DFT results

Q: What does GGA-PBEsol give for Zr_Ta in MAX-phase GaTa₂C (1 in 16)?
A: The substitution energy is -0.58 eV.

Task: estimate the SevenNet-0 (machine-learned potential) result for Sn substituting for In in Y3IrPdAgIn3 (space group P3) (1 in 9).
Answer: substitution energy -0.34 eV

Task: estimate the HSE06 hybrid DFT result for Hf_Ti in AlPtCoTi (space group I4̄m2, no. 119) (1 in 8).
Answer: substitution energy 0.26 eV

Q: What does SCAN+rVV10 give for Zr_Hf (3-fold site) in Hf₈C₄N (space group R3̄m, no. 166) (1 in 16) (remark: doubtful: it includes the strain energy of another functional's geometry)?
A: The substitution energy is 0.03 eV.

Task: estimate the MS-B86bl result for Cr_Li in antifluorite Li₂O (1 in 32) (remark: doubtful: it includes the strain energy of another functional's geometry).
Answer: substitution energy 3.92 eV

Q: What does PET-OMat-S (machine-learned potential) give for Sc_Y in Zn₄RhY (space group F4̄3m, no. 216) (1 in 4)?
A: The substitution energy is 0.06 eV.

Q: What does r2SCAN meta-GGA give for O_N (site 5 of 6) in TaZr₂Hf₃N₆ (space group P3m1, no. 156) (1 in 24)?
A: The substitution energy is -0.95 eV.

Q: What does rVV10 give for Fe_Ta in TaHf₂S₄Se₂ (space group P3m1, no. 156) (1 in 4)?
A: The substitution energy is 1.58 eV.

Task: estimate the BLYP result for Cl substituting for O (next to 2 Cu) in Sr2CuO3 (space group Immm) (1 in 15) (remark: doubtful: it includes the strain energy of another functional's geometry).
Answer: substitution energy 2.26 eV

Task: estimate the HSE06 hybrid DFT result for Pd_Ru (14-fold site) in Al₄NiPtRu₂ (space group P4mm, no. 99) (1 in 8) (remark: doubtful).
Answer: substitution energy -0.53 eV

Task: estimate the r2SCAN meta-GGA result for Ru substituting for Rh (next to 12 Rh) in YRh7 (space group Fm-3m) (1 in 28).
Answer: substitution energy 0.07 eV

Task: estimate the r2SCAN+SOC result for Cd substituting for Mg in MgScPt (space group P31m) (1 in 9) (remark: doubtful: it includes the strain energy of another functional's geometry).
Answer: substitution energy 0.31 eV